Simulation summary

formula	space group	system	theory	remark	result
gas-phase reaction Ru(dmp)3 → Ru(dmp)2 + dmp	-	dmp: 3-dimethylaminopropyl	r2SCAN-D4//PBE0-D3(BJ)	not checked against measurements	bond dissociation enthalpy at 298 K 180.8 kJ mol⁻¹
isolated neutral Ne–Sn diatomic system	-	CM-frame energies, classical scattering off the repulsive wall of the lowest electronic state found	scalar-relativistic PBE0	not checked against measurements	momentum-transfer cross section at 100 eV 3.45 Å²; momentum-transfer cross section at 300 eV 2.06 Å²; momentum-transfer cross section at 1000 eV 1.00 Å²; momentum-transfer cross section at 3000 eV 0.472 Å²
HfZrO₄	Pc	V_O–V_O complex, polar orthorhombic phase, Hf and Zr in alternate (001) planes, charge -1, spin 1/2, on the O site with 2 Hf and 2 Zr at a mean 2.19 Å and the O site with 2 Hf and 2 Zr at a mean 2.19 Å, about C1 symmetry, nucleus: Zr with 5 O at 2.12 to 2.28 Å, with the most spin	hybrid DFT (HSE06)	not checked against measurements; this charge is never the stable one	e²qQ/h (⁹¹Zr) -25.0 MHz; asymmetry parameter of the electric-field-gradient (EFG) tensor 0.67
elementary step CH₃C(CH₂)OH* → CH₃C(CH)OH* + H* at the Al/Rh-terminated (110) surface of RhAl	-	-	harmonic transition-state theory on rev-vdW-DF2	this method missed its lab check on barriers	log₁₀ of the forward rate constant kf (s⁻¹) at 200 °C 9.2; log₁₀ of the forward rate constant kf (s⁻¹) at 300 °C 9.8; log₁₀ of the forward rate constant kf (s⁻¹) at 400 °C 10.2; log10 of the reverse rate coefficient in s⁻¹ per surface site at 300 °C, for unit coverages of the reacting species 8.3; log₁₀ of the surface reaction probability per collision from the gas phase at 300 °C 0.0
gaseous Rh(EtCp)(C2H4)	-	name: (ethylcyclopentadienyl)(ethylene)rhodium	ωB97M-V without VV10//ωB97X-D3(BJ)	not checked against measurements	electronic contribution to the mean static polarizability 20.5 Å3
the gas-phase dissociative electron attachment e⁻ + SnMe3(OAc) → SnMe2(OAc)⁻ (rearranged) + CH3	-	-	r2SCAN-D4//ωB97X-D3(BJ)	not checked against measurements	reaction threshold energy from thermochemistry at 0 K 0.56 eV
Si-I	-	B_Si–S_Si complex, charge 0, spin 1/2, about C3v symmetry, nucleus: Si with 4 Si at 2.36 Å, 9.33 Å from the atom with the most spin, mean of 3 alike	PBEsol on HSE06 geometries	probably depends on the cell's size	atomic spin population (Voronoi partitioning) 0.005 electrons
α-cristobalite SiO2(101) with 4.9 single silanols per nm²	-	reaction O-Si(SiCl3)Cl2* + H → O-Si(SiCl3)Cl* + HCl (ligand's removal by a hydrogen atom; following O-H* + Si2Cl6 → O-Si(SiCl3)Cl2* + HCl; the grafted Si is bonded to one O of the surface; SiCl3 = trichlorosilyl), 1.63 nm² cell	r2SCAN+rVV10	-	zero-point vibrational energy (ZPVE) correction to the barrier height, measured from the adsorbed state 0.03 eV; ZPE correction to the transition state energy, referenced to the separated reactants 0.05 eV; zero-point energy correction to the adsorption energy before reaction 0.02 eV; ΔE_ZPE of the overall reaction, from separated reactants to separated products 0.13 eV